With DD-PBE0 on HSE06 geometries, we obtain for the point defect Co_Hf in ordered Hf0.5Zr0.5O2 in Pc (polar orthorhombic phase, Hf and Zr in alternate (001) planes, charge 0, spin 5/2, about C1 symmetry, nucleus: Co with 6 O at 1.96 to 2.09 Å, part of the defect and with the most spin) (remark: not checked against measurements; a lower, rearranged state exists) a quadrupolar coupling constant CQ of ⁵⁹Co of 190 MHz.